DFT results

According to r2SCAN, Cl substituting for Al at the coincidence interface of Al<sub>3</sub>Sc(111) with Ta-terminated WC-type TaN(0001) (one solute atom per 0.87 nm², with TaN strained -1.6% and -1.6% to fit a 1:4 surface-cell match at 0° rotation) (remark: not checked against measurements; an idealized interface, with no sites tried inside the TaN; the host has moments that may be an artifact; the conductor would break within itself first) has a ΔE<sub>FS</sub> of a substitutional solute, bulk Al<sub>3</sub>Sc site to Al<sub>3</sub>Sc fracture surface (negative if bound) of -3.37 eV.
According to r2SCAN+rVV10, S substituting for Sc at the coincidence interface of Al3Sc(111) with two sheets of graphene (one solute atom per 0.87 nm², matched at 3:16 surface cells, rotated by 30°, graphene strained by 1.8% and 1.8%) (remark: not checked against measurements; an idealized interface, with no sites tried inside the graphene) has a ΔE<sub>FS</sub> of a substitutional solute, bulk Al<sub>3</sub>Sc site to Al<sub>3</sub>Sc fracture surface (negative if bound) of -2.14 eV.
At the r2SCAN level, Al_Sc at the Al<sub>3</sub>Sc(111)//Ru(0001) CSL interface (0.87 nm² per antisite atom, 3:13 coincidence of surface unit cells, 16.1° in-plane rotation, strain in Ru of 2.7% and 2.7%) (remark: not checked against measurements; an idealized interface, with no sites tried inside the Ru; the conductor would break within itself first) shows a free-surface segregation energy from a substitutional site in bulk Al3Sc (negative if bound) (antisite atom on the Ru fracture surface) of -0.68 eV.
According to r2SCAN, Si_Al at the Al<sub>3</sub>Sc(111)//Ti(0001) CSL interface (area per solute 0.87 nm², surface cell ratio 1:4, relative rotation 0°, residual Ti strain -1.6% / -1.6%) (remark: not checked against measurements; an idealized interface, with no sites tried inside the Ti; a lower structure may exist; a lower, rearranged form isn't counted; the conductor would break within itself first) has a ΔE<sub>FS</sub> of a substitutional solute, bulk Al<sub>3</sub>Sc site to Al<sub>3</sub>Sc fracture surface (negative if bound) of -0.55 eV.
According to r2SCAN, S substituting for Al at the metastable form of the coincidence interface of Al3Sc(111) with N-terminated wurtzite AlN(000-1) (one solute atom per 1.16 nm², matched at 4:13 surface cells, rotated by 13.9°, AlN strained by 3.2% and 3.2%) (remark: not checked against measurements; an idealized interface, with no sites tried inside the AlN; the clean interface may be only metastable; the fracture surfaces are metastable; the conductor would break within itself first) has a ΔE<sub>FS</sub> of a substitutional solute, bulk Al<sub>3</sub>Sc site to Al<sub>3</sub>Sc fracture surface (negative if bound) of -3.40 eV.